With ωB97M-V//ωB97X-D3(BJ), we obtain for gaseous Co(CO)(NO)(NCMe) (name: (acetonitrile)(carbonyl)(nitrosyl)cobalt) (remark: not checked against measurements; the double hybrid and the other functionals disagree; spin-contaminated; the ion may have a lower form) an adiabatic electron affinity (anion optimises to a rearranged structure) of 0.96 eV.

Calculations on scandium on the aluminum site next to lithium on the aluminum site (ScAl–LiAl) in AlN (charge +1, spin 3/2, about Cs symmetry, nucleus: Li with 4 N at 1.99 to 2.11 Å, part of the defect, 2.11 Å from the atom with the most spin) with r²SCAN on HSE06 geometries yield an isotropic hyperfine constant a(⁷Li) of -4.89 MHz, an anisotropic ⁷Li hyperfine constant b (A∥ = a + 2b) of -1.07 MHz, a ⁷Li quadrupolar coupling constant CQ of 0.10 MHz and a Voronoi atomic spin population ρ of 0.110 electrons.

Calculations on tantalum on the hafnium site next to magnesium on the hafnium site (TaHf–MgHf) in ordered Hf0.5Zr0.5O2 in No. 7 (polar orthorhombic phase, Hf and Zr in alternate (001) planes, charge -2, spin 1/2, about C1 symmetry, nucleus: O with 2 Zr at 2.11 to 2.18 Å, 1 Mg at 2.14 Å and 1 Ta at 2.19 Å, 2.19 Å from the atom with the most spin) with r²SCAN on HSE06 geometries (remark: in a test radical the isotropic part was over 25% off the all-electron value) yield a ¹⁷O isotropic hyperfine coupling constant of -3.09 MHz and a ¹⁷O dipolar hyperfine coupling T (A∥ = a_iso + 2T) of -3.75 MHz.

With DD-PBE0 on HSE06 geometries, we obtain for substitutional tin next to substitutional aluminum (SnC–AlC) in diamond (C) (charge 0, spin 1/2, about Cs symmetry, nucleus: Al with 9 C at 1.76 to 2.25 Å and 1 Sn at 2.32 Å, part of the defect, 1.76 Å from the atom with the most spin) a quadrupole coupling constant CQ(²⁷Al) of -13.1 MHz and a Voronoi atomic spin population ρ of 0.022 electrons.

Calculations on the reaction O-H* + InCp → O-In* + CpH (first ligand exchange) on hydroxylated α-Al2O3(0001), with 15.3 bridging OH per nm² (1.37 nm² cell) with transition-state theory on RPBE//r²SCAN+rVV10 (remark: r2SCAN+rVV10 missed its lab check on barriers) yield a log10 of the barrier-crossing rate in s⁻¹ per vacant site from the gas phase at 100 °C and 1 Torr of -21.8, a log10 of the barrier-crossing rate in s⁻¹ per vacant site from the gas phase at 200 °C and 1 Torr of -16.9, a log10 of the barrier-crossing rate in s⁻¹ per vacant site from the gas phase at 300 °C and 1 Torr of -13.6 and a log10 of the barrier-crossing rate in s⁻¹ per vacant site from the gas phase at 400 °C and 1 Torr of -11.3.

Calculations on an O atom (bonded to 2 In and 2 Zn; to 2 In and 3 Zn without the defect; 4.00 Å from the defect) at an O vacancy with one H 2.6 Å away (charge -1; as H on metal; the missing O was bonded to 2 In and 1 Zn; the metals nearest to the vacant site are Zn at 1.7 Å, In at 1.7 Å, In at 1.9 Å, In at 3.2 Å and Zn at 3.7 Å) in In-Zn-O in the amorphous phase (In:Zn at. ratio 1:2) with LAK on r²SCAN geometries (remark: such values missed their lab check; a learned potential made the glass; metals trap two of the electrons, and in HSE06 such forms are almost never as stable as charge +1) yield an oxygen-17 quadrupolar coupling C_Q of 2.16 MHz.

With ωB97M-V/SMD//B3LYP-D4, we obtain for the Ge-N bond-breaking reaction in wet etching of an oxidized germanium nitride surface (modeled as the cluster GeF3-NH2) by aqueous HF2⁻ (plus 3 explicit H2O, etchant conc. 1 M, proceeding associatively) (remark: this method missed its lab check) a ΔGRC relative to isolated reactants (T = 25 °C) of 25.4 kJ mol⁻¹, a Gibbs energy change from the separated reactants to the first intermediate (adduct) at 25 °C of -12.1 kJ mol⁻¹, a G(TS2, 2 H transfers) − G(separated reactants) at 25 °C of -9.2 kJ mol⁻¹, a ΔG of the second intermediate vs. separated reactants (adduct, 25 °C) of -20.6 kJ mol⁻¹, a Gibbs free energy change at 25 °C from the separated reactants to the third transition state (3 H transfers) of -16.7 kJ mol⁻¹ and a relative Gibbs energy of intermediate 3 (adduct, 25 °C, separated reactants = 0) of -47.9 kJ mol⁻¹.

With HSE06 ΔSCF on r²SCAN+rVV10 geometries, we obtain for a surface O atom (bonded to H and 2 Hf, and to Mg of the adsorbate; 0.2 Å above the adsorbate-free surface's top heavy atom) beside the adsorbed product of the step O-H* + MgCp2 → O-Mg(C5H5)* + CpH on hydroxylated m-HfO2(001) slab with 7.6 bridge-bonded OH per nm² of surface (coverage = 0.95/nm2) (remark: its lab check passed, but had no case like this; the product may have lower forms) a binding energy Eb of the oxygen 1s level with respect to the vacuum level of the surface without adsorbates (calibrated to one measured line) of 537.01 eV and a XPS chemical shift of O 1s from the substrate component of 1.70 eV.